Simulation summary

r²SCAN+rVV10 run on PdBa4 (C2/c, #15) finished: Ba–Pd nearest-neighbor distance = 3.11 angstrom
r²SCAN run on AlFeMn2 (Pmm2, #25) finished: Fe–Al nearest-neighbor distance = 2.52 angstrom, smallest manganese–manganese separation d_min = 2.58 angstrom
r²SCAN+rVV10 run on Rb2KErCl6 (P21/c) finished: Er–Cl nearest-neighbor distance = 2.60 angstrom, K–Cl nearest-neighbor distance = 3.00 angstrom, Rb–Cl nearest-neighbor distance = 3.26 angstrom
r²SCAN run on La2Cu3Zn (Fmmm) finished: smallest copper–copper separation d_min = 2.51 angstrom, Cu–Zn nearest-neighbor distance = 2.51 angstrom, La–Cu nearest-neighbor distance = 3.14 angstrom
r²SCAN run on BiInNb6 (Pm-3, #200) finished: smallest niobium–niobium separation d_min = 2.66 angstrom, Nb–Bi nearest-neighbor distance = 2.98 angstrom, Nb–In nearest-neighbor distance = 2.98 angstrom
r²SCAN run on CuFe4Zr5 (P4/mmm, #123) finished: Zr–Fe nearest-neighbor distance = 2.74 angstrom, Zr–Cu nearest-neighbor distance = 2.84 angstrom
r²SCAN run on AgPd14Ge (Amm2, #38) finished: Pd–Ge nearest-neighbor distance = 2.71 angstrom, Pd–Ag nearest-neighbor distance = 2.74 angstrom, smallest palladium–palladium separation d_min = 2.74 angstrom
r²SCAN run on Zn3AgBa2Ge4 (P-4m2, #115) finished: Zn–Ge nearest-neighbor distance = 2.58 angstrom, Ag–Ge nearest-neighbor distance = 2.67 angstrom, Ba–Ge nearest-neighbor distance = 3.45 angstrom